Calculated properties

Mn-Fe-Al compound MnFeAl (P63/mmc)
functional: r²SCAN
shear modulus: 89 GPa
Young's modulus: 219 GPa

CuMoO4 (copper molybdenum oxide) (Pnma)
functional: r²SCAN+U+rVV10
largest atomic moment: 0.72 μB
magnetisation: 0.00 T
lead of parallel spins over the best other order: -15 meV per magnetic atom

VZnC (vanadium zinc carbide) (C2/m)
functional: r²SCAN
remark: the magnetic order is undecided
largest atomic moment: 0.14 μB
magnetisation: 0.00 T
size of the spin polarisation at Fermi level: 1 %
lead of parallel spins over the best other order: 0.0 meV per magnetic atom

Sr4HfTiO8 (P4/mbm)
functional: r²SCAN
net magnetic moment: 0.00 μB per atom

CuFe2GeC2O4F12 (P-1), (113) surface
functional: r²SCAN+rVV10
remark: perhaps lowered by a distortion
surface energy: 0.52 J/m²

Cs-K-Au-Tl compound Cs6K2AuTl11 (R-3c)
functional: r²SCAN
density: 6.28 g/cm³
energy above competing phases: -6 meV/atom
cohesive energy: 1.83 eV/atom

Na2OsF7 (sodium osmium fluoride) (P1)
functional: r²SCAN
volume: 15.6 Å³ per atom

Li15 Mn4 O13 P7 (P-42m)
functional: HSE06
computed band gap: 2.00 eV

CrBO3 (R-3c)
functional: r²SCAN+U
remark: the magnetic order is undecided
largest atomic moment: 2.49 μB
magnetisation: 0.81 T
lead of parallel spins over the best other order: 0.0 meV per magnetic atom

Al1 As1 O4 Sn1 (Pmc21)
functional: PET-MAD, harmonic, on a structure that the potential relaxed and DFT didn't
lowest optical phonon at Γ (negative if imaginary) by a learned potential: 64 cm⁻¹
highest phonon at Γ without the LO shift by a learned potential: 767 cm⁻¹
lowest phonon among the waves that double the cell (negative if imaginary) by a learned potential: 36 cm⁻¹
most imaginary phonon (negative, or 0 if there is none) by a learned potential: 0 cm⁻¹
top of the phonon spectrum by a learned potential: 781 cm⁻¹
mean phonon frequency by a learned potential: 366 cm⁻¹

Cl1 Rh1 Se3 Si1 (Cm)
functional: r²SCAN+rVV10
net magnetic moment: 0.00 μB per atom

CoRuO3 (cobalt ruthenium oxide) (Pmn21)
functional: r²SCAN+U
volume: 11.0 Å³ per atom